Crystal  Space group  System  Method  Result
SmCdGa  P-62m  holes  hybrid DFT (HSE06)  maximum PF/τ at 300 K 2.7 ×10¹⁰ W/(m K² s); maximum PF/τ at 600 K 5.5 ×10¹⁰ W/(m K² s); maximum PF/τ at 900 K 6.2 ×10¹⁰ W/(m K² s)
HfGeS3  Pnma  at 300 K  r2SCAN+rVV10  cubic-to-harmonic force ratio in percent at classical thermal displacements 17; four-phonon share of heat-carrying phonon scattering in per cent 8; percentage of lattice thermal conductivity from wave-like tunnelling 4